M-phase (P21/c) ZrO2 (110) film with 8 layers of metal ions and vacuum on both sides, 1 HCl adsorbed on each surface per 39 Å² cell
functional: PBEsol on r2SCAN+rVV10 geometries
remark: not checked against measurements
surface formation energy (mean of both faces, relative to the crystal and free HCl at 0 K): 0.50 J/m²
E − E_ref (ref.: bulk monoclinic P21/c with isolated HCl at 0 K): 150.3 meV per cation
integral adsorption energy per HCl, starting from the uncovered film (negative for exothermic uptake): -2.100 eV

a free-standing (101) film of 5 cation layers cut from tetragonal (P42/nmc) Hf0.5Zr0.5O2, indexed on a 3.6 × 3.6 × 5.2 Å cell, Hf and Zr in alternate planes, with 4 H2O taken up on each face per 45 Å² cell
functional: LDA on r2SCAN+rVV10 geometries
remark: the same calculation in r2SCAN+rVV10 missed its lab check; it may have no barrier to the lower form; only metastable
surface formation energy (mean of both faces, relative to the crystal and free H2O at 0 K): -0.66 J/m²
integral adsorption energy per H2O, starting from the uncovered film (negative for exothermic uptake): -1.480 eV

vacuum-separated HfO2 (111) slab containing 5 cation planes and constructed from the nonpolar orthorhombic structure (space group Pbcn), indexing cell 4.9 Å × 5.7 Å × 5.2 Å, O-to-NH substitution density of 2 per 48 Å² per side
functional: one-shot HSE06 on r2SCAN+rVV10 orbitals and geometries
remark: not checked against measurements; it may have no barrier to the lower form; only metastable
surface formation energy (mean of both faces, relative to the crystal and free NH3 and H2O at 0 K): 2.08 J/m²
relative energy ΔE with the bulk m-phase (P21/c) and isolated NH3 and H2O at 0 K as reference states: 690.6 meV per cation
reaction energy relative to the bare film per O replaced by NH, with NH3 consumed and H2O released (negative if favorable): 1.091 eV